Calculated properties

| formula | system | theory | remark | segregation energy from its most stable form, off the lattice sites beside an empty Ni site, in bulk NiSi2 (negative if bound) (most stable site) [eV] |
|---|---|---|---|---|
| Ti-for-Ni substitution at the Σ5 (210)[001] STGB of fluorite NiSi$_2$ | one solute per 1.30 nm² of boundary area | r2SCAN | not checked against measurements | -2.05 |